KSSeY (C2/m, monoclinic) by PBEsol (remark: doubtful: it relaxed to a cell whose proportions differ from the given one's by over 8%) → longitudinal acoustic velocity (polycrystalline average) 4.441 km/s, polycrystalline transverse sound velocity 2.535 km/s, Debye characteristic temperature from elastic data 279.8 K
HfSiW (Fmmm, orthorhombic) by PBEsol → longitudinal acoustic velocity (polycrystalline average) 5.192 km/s, polycrystalline transverse sound velocity 2.946 km/s, Debye characteristic temperature from elastic data 388.4 K